The etch step (*C)2(*CF)CF + HF(g) → (*C)(*CF)CF2 + *CH (HF breaking the C-C back bond) on diamond(100)(2×1) with a single F on every dimer atom (computational cell spanning 1.01 nm² in the surface plane) was studied in r2SCAN+rVV10 (remark: this method missed its lab check on barriers), where its energy barrier from the adsorbed reactants to the transition state equals 6.81 eV, its barrier height relative to the separated reactants equals 6.69 eV, its activation energy of the reverse reaction equals 2.19 eV and its overall reaction barrier, taken as the greatest climb from any state to one after it equals 6.81 eV.
The reaction W(CO)6 → W(CO)5* + CO* (dissociative adsorption) on clean TiN(100) (cell cross-section 1.16 nm² parallel to the surface) was studied in r2SCAN+rVV10 (remark: this method missed its lab check on barriers; a higher saddle may lie on the way; its electronic state is in doubt; the saddle covers only a later part of the step; the saddle may be that of another motion), where its activation energy from the start of the reaction path equals 0.05 eV, its transition state energy with respect to the isolated reactants equals -1.91 eV and its effective energy barrier (largest climb from any state to any later state on the path) equals 0.05 eV.
Within r2SCAN+rVV10, the ligand transfer Cl* + Al(CH3)3 → CH3* + AlCl(CH3)2, which hands CH3 to a top La atom (originally bonded to 8 Cl) on (10-10) LaCl3 (simulation cell with a 1.96 nm² cross-section parallel to the surface) (remark: this method missed its lab check on barriers; a lower path may exist) is found to have an intrinsic activation energy (relative to the adsorbed reactant) of 1.44 eV, a TS energy relative to separated reactants of 0.44 eV, an activation energy of the reverse reaction, measured from the adsorbed products of 0.06 eV and an effective barrier including desorption, defined as the largest rise from any state to a later state of 2.00 eV.
The etch step *AsH2 + *AsH → *As + AsH3(g) (AsH3 forming from AsH2 and a neighbouring AsH; once the site has reacted with 3 HBr) on clean InAs(110) (simulation cell with a 1.57 nm² cross-section parallel to the surface) was studied in HSE06-D3(BJ)//r2SCAN+rVV10 (remark: not checked against measurements; a higher saddle may lie on the way; the initial surface may have a lower form), where its activation energy equals 1.52 eV and its activation energy of the reverse reaction, measured from the adsorbed products equals 0.60 eV.
Within rev-vdW-DF2 on r2SCAN+rVV10 geometries, the reaction Si-O + NH3 → Si-NH2 + H-O of one molecule with one Si-O bond in amorphous CaMgSi2O6 (at one 1.68 Å bond picked as typical, with the attacked Si bonded to 4 O, and the leaving O to 2 Si and 1 Mg at angles of 96° and 126° to the bond) (remark: barely checked against measurements; a learned potential made the glass; other bonds change too; probably about 0.2 eV too low, to judge by coupled cluster on molecules; the search is unsure in glasses with a metal; includes the molecule's move from another atom, where it may react more easily) is found to have an activation energy Ea from the lowest-energy pre-reaction state at the bond of 0.84 eV.
The reaction Si2H6(g) + H* → Si2H5* + H2(g) (exchange with a surface group; the molecule's Si atom gives one of its own H atoms to the leaving group, and takes the surface's) at a surface Sn atom next to Ge on H-covered Ge(001)-2×1 (2.56 nm² cell) was studied in ωB97M-V//r2SCAN+rVV10 (remark: not checked against measurements), where its activation barrier from the adsorbed state equals 2.32 eV, its transition state energy with respect to the isolated reactants equals 1.85 eV, its reverse reaction barrier relative to the adsorbed product state equals 2.45 eV and its energetic span of the reaction path, desorption included (largest rise from any state to a later one) equals 2.32 eV.
Within r2SCAN+rVV10, the reaction SiH2Cl2(g) + Cl* → H* + SiHCl3(g) (exchange with a surface group; the two bonds swap partners) at a surface Ge atom on chlorine-terminated Ge(001)-2×1 surface (cell cross-section 2.56 nm² parallel to the surface) (remark: not checked against measurements) is found to have an activation barrier from the adsorbed state of 1.33 eV, a transition state energy with respect to the isolated reactants of 1.09 eV, a reverse reaction barrier relative to the adsorbed product state of 1.55 eV and an energetic span of the reaction path, desorption included (largest rise from any state to a later one) of 1.33 eV.
The etch step (*O)3SiF + H2O(g) → (*O)2SiF(OH) + *OH (H2O breaking the Si-O back bond) on a-SiO2 with a free-OH surface coverage of 1.4 groups/nm² (at the silicon atom that originally has one 1.58 Å Si-F bond and 1.63, 1.63 and 1.65 Å Si-O bonds, losing the 1.65 Å bond, 1.45 nm² per cell) was studied in r2SCAN+rVV10 (remark: this method missed its lab check on barriers; a higher saddle may lie on the way; one patch of a glass that a learned potential made; one site of one small amorphous model; the barrier may be largely the molecule's release from another site; the surface is metastable, as it has a lower form), where its energy barrier from the adsorbed reactants to the transition state equals 1.36 eV, its barrier height relative to the separated reactants equals 0.41 eV and its activation energy of the reverse reaction equals 2.29 eV.
Within rev-vdW-DF2//r2SCAN+rVV10, the etch step (*N)2(*NH)Si(CF3) + HF(g) → (*N)2SiF(CF3) + *NH2 (HF breaking the Si-N back bond (to *NH)) on (0001)-oriented β-Si3N4 covered by NH2 and NH species at respective areal densities of 6.0 and 6.0 per nm² (computational cell spanning 1.50 nm² in the surface plane) (remark: r2SCAN+rVV10 missed its lab check on barriers; a higher saddle may lie on the way; the path runs on past a lower adduct) is found to have an energy barrier from the adsorbed reactants to the transition state of 2.02 eV.
The reaction Sn (adatom) + Si (top layer) → Sn (top layer) + Si (adatom) (an adatom's exchange into the top layer) on clean Si0.75Ge0.25(001)-(2×1) at the in-plane lattice constant of Si (−1.0% strain) (cell cross-section 2.36 nm² parallel to the surface) was studied in rev-vdW-DF2//r2SCAN+rVV10 (remark: not checked against measurements; a spin crossing wasn't calculated; its electronic state is in doubt; one random arrangement of the alloy), where its reaction barrier, largest energy increase from a minimum to a saddle equals 1.36 eV and its reverse activation barrier, largest minimum-to-saddle rise equals 1.11 eV.
Within HSE06-D3(BJ)//r2SCAN+rVV10, the reaction O-H* + O-GaEt2* → (O)2GaEt* + C2H6 (later ligand exchange; following O-H* + GaEt3 → O-GaEt2* + C2H6; the grafted Ga is bonded to one O and one OH of the surface) on hydroxylated rutile SnO2 (110) surface with terminal and bridging OH densities of 4.7 and 4.7 nm⁻² respectively (cell cross-section 1.29 nm² parallel to the surface) (remark: r2SCAN+rVV10 missed its lab check on barriers; a lower path may exist; other bonds change too; sensitive to the slab's thickness) is found to have an activation energy of 1.32 eV and a reverse reaction barrier relative to the adsorbed product state of 0.73 eV.
The etch step Cl2(g) → Cl (on 1 O and 1 Ti) + Cl (on 1 Ti), with the surface's Ti-O parted (Cl2 breaking its Cl-Cl bond) on bare anatase TiO2(001) (1.28 nm² cell) was studied in HSE06-D3(BJ)//r2SCAN+rVV10 (remark: not checked against measurements; a higher saddle may lie on the way; a lower path may exist; the saddle covers only a later part of the step; the surface is metastable, as it has a lower form), where its activation energy from the initial state equals 0.15 eV and its TS energy relative to separated reactants equals -0.87 eV.
Within HSE06-D3(BJ)//r2SCAN+rVV10, the etch step *TiCl + HCl(g) → *TiCl-Cl + H (on 1 O) (HCl splitting its H-Cl bond; once the site has reacted with 1 HCl) on clean TiO2-terminated (001) surface of tetragonal SrTiO3 (simulation cell with a 1.21 nm² cross-section parallel to the surface) (remark: not checked against measurements; a higher saddle may lie on the way; the saddle covers only a later part of the step; the saddle may be that of another motion) is found to have an intrinsic activation energy (relative to the adsorbed reactant) of 0.46 eV and a TS energy relative to separated reactants of -0.47 eV.
The ligand transfer F* + SiCl4 → Cl* + SiFCl3, which hands Cl to a top Ga atom (originally bonded to 5 F; already with 1 Cl in place of as many F) on fivefold site of GaF3(01-12) (simulation cell with a 2.01 nm² cross-section parallel to the surface) was studied in HSE06-D3(BJ)//r2SCAN+rVV10 (remark: r2SCAN+rVV10 missed its lab check on barriers; a higher saddle may lie on the way; other bonds change too; the saddle covers only a later part of the step), where its activation energy from the initial state equals 0.02 eV and its TS energy relative to separated reactants equals -0.62 eV.
The reaction Si-O + H2 → Si-H + H-O of one molecule with one Si-O bond in amorphous La2Si2O7 (at one 1.61 Å bond picked as typical, with the attacked Si bonded to 4 O, and the leaving O to 1 Si and 2 La at angles of 100° and 143° to the bond) was studied in r2SCAN on r2SCAN+rVV10 geometries (remark: barely checked against measurements; a learned potential made the glass; probably about 0.2 eV too low, to judge by coupled cluster on molecules; the search is unsure in glasses with a metal; includes the molecule's move from another atom, where it may react more easily; the attacked bond doesn't fully break), where its activation energy Ea from the lowest-energy pre-reaction state at the bond equals 1.74 eV.
The reaction I* + H* → HI(g) (recombinative desorption) at two top atoms that face each other across a trough (Ge-I and Ge-H) on otherwise hydrogen-terminated Si(110) surface (cell cross-section 1.25 nm² parallel to the surface) was studied in rev-vdW-DF2//r2SCAN+rVV10 (remark: r2SCAN+rVV10 missed its lab check on barriers; no saddle was found), where its activation energy equals 2.53 eV.